DFT results

C (Fd-3m), Li on C's site by r2SCAN (remark: the spin is unsure) -> unpaired electrons (charge +1) 2, unpaired electrons (charge -2) 1, unpaired electrons (charge -3) 0.0, local moment on the Li atom (charge +1, in its PAW sphere) 0.27 μB, local moment on the Li atom (charge -2, in its PAW sphere) 0.08 μB
β-Si$_{3}$N$_{4}$ (P6$_{3}$/m), substitutional K impurity at the Si site by r2SCAN -> unpaired electrons (charge -2) 1, unpaired electrons (charge -3) 0.0